DFT results

In-Ga-O in the amorphous phase (In:Ga at. ratio 1:1), Ga atom (bonded to 5 O; 3.52 Å from the defect) at an O vacancy holding one H (charge -1; as H on metal; the missing O was bonded to 2 In and 2 Ga; nearest metals Ga at 1.9 Å, In at 2.1 Å, In at 2.2 Å, Ga at 2.3 Å and Ga at 3.6 Å) by LAK on r2SCAN geometries (remark: such values missed their lab check; a learned potential made the glass; metals trap two of the electrons, and in HSE06 such forms are almost never as stable as charge +1) => nuclear quadrupole coupling constant C_Q of ⁷¹Ga -16.6 MHz